Calculated properties

We ran rev-vdW-DF2 on the band of the bend of OH bonded to Si (mixed with the motion of the slab's own bonds; Si-O stretch of OH bonded to Si; 2 modes per cell) at the reacting site before the step O-HfCl3* + H2O2 → O-HfCl2(OOH)* + HCl (earlier: HfCl4 binds at O-H and loses Cl as HCl) on (101)-oriented alpha-cristobalite SiO2 with 4.9 Q3 Si-OH surface sites per nm² (computational cell 1.6 nm² in area) (remark: such values missed their lab check in r2SCAN+rVV10; less sure, as it couples to atoms that were held) and found that its intensity-weighted ⟨ν̃_harm⟩ is 848 cm^-1.